harmonic transition-state theory on rev-vdW-DF2 run on decomposition of surface-bound BH₃ to surface-bound BH₂ and H on Mo(321) with 7.2 coadsorbed Cl atoms per nm², periodic surface cell of 1.11 square nanometres (remark: this method missed its lab check on clean surfaces' barriers; the layer rearranges into a higher form than its reference, and a lower one may exist; any barrier to entering the layer is left out) finished: base-10 logarithm of the reaction probability per incident gas molecule at 300 °C, if not blocked by the layer = 0.0
HSE06 ΔSCF on r2SCAN+rVV10 geometries run on (101) facet of SiO₂ in the α-cristobalite phase capped with 4.9 OCH₃ per nm², surface C atom (bonded to 3 H, and to C of the adsorbate; 1.6 Å above the adsorbate-free surface's top heavy atom) beside reacted AlMe3 (split into C2H6Al (on O) and C2H6 (with CH3 from the slab, with no bond to the surface)), adsorbed at an areal density of 0.61/nm² (remark: its lab check passed, but had no case like this; other products may be lower) finished: C 1s core ionization energy (relative to the vacuum level of the surface with no adsorbate, calibrated using one experimental peak) = 289.44 eV
r2SCAN run on O vacancy with added H and F near the interface of Si4O5N2 on Si(001), in the amorphous Si₄O₅N₂, 0.3 Å away from interface 1 (remark: one site in one model; shallow levels aren't counted; its depth differs with its charge) finished: Fermi-level-independent charge state within the band gap of Si = 0.00 e
r2SCAN molecular dynamics run on reconstructed β-Si₃N₄(0001) without any termination, one impact of a neutral 50 eV Ar atom, angle of incidence 55° (normal = 0°), 0.82 Å from N 0.5 Å below the top and 1.53 Å from Si 1.9 Å below the top, 0 K (remark: one trajectory, not a mean) finished: kinetic energy of the atoms remaining in or on the target in the last MD frame (554 fs) = 5.11 eV, potential energy change at the end of the simulation (554 fs) = 9.56 eV, energy extracted by the damping forces emulating the rest of the solid over the whole 554 fs run = 31.44 eV
TASK run on H_i near a-Al₂O₃ on β-Ga₂O₃(-201), depth of 4.2 Å in amorphous Al₂O₃ from interface 2, 1 O neighbor(s) in charge state +1, 2 Al neighbor(s) in charge state -1 (remark: one site in one model; one charge is only metastable; the same calculation in HSE06 missed its lab check) finished: E(+1/0) − EV(β-Ga₂O₃) = 6.03 eV
PBEsol ΔSCF on r2SCAN+rVV10 geometries run on amorphous HfO2 with 6.7 F per nm², C atom (bonded to 3 H and N; one of 6 alike) of intact adsorbed HfCp(NMe2)3, coverage 0.84 per nm² (remark: its lab check passed, but had no case like this; one small patch, and a learned potential made the glass; the surface is metastable, as it has a lower form) finished: C 1s core ionization energy (relative to the vacuum level of the surface with no adsorbate, calibrated using one experimental peak) = 291.02 eV
HSE06 on r2SCAN geometries run on anatase TiO₂ (I41/amd) doped with Ge on 6.25% of the Ti sites (1.8×10²¹ cm⁻³), periodic dopants in the neutral charge state, lattice vectors of the r2SCAN-relaxed undoped host, spin-orbit effects omitted (remark: not checked against measurements) finished: doping-induced shift of the lowest VBM-derived level = -0.071 eV, spectral weight in the lowest-energy level arising from valence band edge splitting = 29 %, energy shift upon doping of the second-lowest component of the split valence band maximum = 0.051 eV, VBM spectral weight (second split component from the bottom) = 70 %
HSE06 run on wurtzite AlN in #186, substitutional Fe impurity at the Al site, charge 0, spin 5/2, about C3v symmetry, nucleus: Al with 4 N at 1.88 to 1.90 Å, 3.12 Å from the atom with the most spin, mean of 9 alike (remark: the isotropic part lacks core polarization) finished: principal ²⁷Al hyperfine coupling of smallest magnitude = 1.91 MHz, ²⁷Al principal hyperfine constant Aii (middle in magnitude) = 2.27 MHz, largest-magnitude principal value of the ²⁷Al hyperfine tensor = 4.21 MHz
r2SCAN + Landauer transport run on N at the symmetric Σ3 (111)[1-10] tilt GB in body-centered cubic W, interstitial segregant, 5.75 atoms/nm² of boundary (remark: this method missed its lab check on pure metals' clean boundaries; the functionals differ widely on the added resistance; may not be converged) finished: additional specific resistance due to the solute = 0.33 fΩ m², resistance-area product = 1.80 fΩ m², mean electron reflectivity = 60.4 %, Landauer conductance divided by cross-sectional area = 0.3349 ×10¹⁵ S/m²
r2SCAN run on rock salt Al0.67Sc0.33N with P on 2.08% of the anion sites, fully relaxed, single Al₃₂Sc₁₆PN₄₇ SQS (remark: the same calculation in r2SCAN+rVV10 missed its lab check) finished: total energy difference with respect to the wurtzite phase = 194.7 meV per formula unit
r2SCAN run on Ti-segregated Cu(111)/W(110) coincidence interface, area per solute 1.11 nm², surface cell ratio 10:8, relative rotation 5.3°, residual W strain -0.3% / -2.3% (remark: this method missed its lab check; an idealized interface, with no sites tried inside the W; the conductor would break within itself first) finished: Rice-Wang change in cleavage work per impurity atom (negative when embrittling), impurity left on the W side of the cleaved interface = 0.24 eV, ΔW_sep per unit area, solute staying with the W slab on separation = 0.03 J/m^2
r2SCAN+rVV10 run on amorphous silicon oxycarbide with 9% C and no H (modelled as Si42C10O64), reaction Si-C + CH3OH → Si-OCH3 + H-C of one molecule with one Si-C bond, at one 1.97 Å bond picked for a low product, with the attacked Si bonded to 3 O and 1 C, and the leaving C to 4 Si at angles of 100°, 110° and 111° to the bond, with the molecule beside it, before it reacts (remark: the glass is a bond-switching model; other bonds change too) finished: Bader charge on the attacked Si atom = 3.12 e, net Bader charge on the departing C = -2.71 e, q_Bader(O of the molecule) = -1.20 e, transferred-H Bader charge = 0.63 e
HSE06 on r2SCAN+rVV10 geometries run on HfO₂ + 3.12 at.% Mg (cation basis), orthorhombic Pbca, antipolar, with 1.56% of O sites empty to balance the dopant charge, epitaxial constraint: polar phase (001), biaxial strain +2%, orientation of lowest energy for this phase, 1 SQS, Hf₃₁MgO₆₃ (remark: not checked against measurements) finished: computed band gap (counting any defect levels) = 5.5 eV
LAK on r2SCAN geometries run on amorphous ternary oxide containing indium and zinc in a mole ratio of 1 to 5, O atom (bonded to 3 Zn; to 4 Zn without the defect; 1.63 Å from the defect) at interstitial H (charge +1; as a hydroxyl; nearest metals Zn at 2.3 Å, Zn at 2.4 Å, Zn at 2.8 Å, Zn at 2.8 Å and Zn at 2.8 Å) (remark: such values missed their lab check; a learned potential made the glass) finished: C_Q(¹⁷O) = 3.34 MHz
r2SCAN on r2SCAN+rVV10 geometries run on bare 2×2 adatom–rest-atom reconstructed (111) face of Si, reacted AlMe2Cl (split into CH3AlCl (on Si) and CH3 (on Si)), adsorbed at an areal density of 0.65/nm² (remark: the real surface's full reconstruction is left out; other products may be lower) finished: change in vacuum level on adsorption (after minus before) = -0.42 eV
HSE06 run on zinc-blende GaP in #216, Ag interstitial defect (remark: this charge state isn't settled) finished: shortest Ag–P bond length, q = +1 = 2.46 angstrom, shortest Ag–P bond length, q = -1 = 2.30 angstrom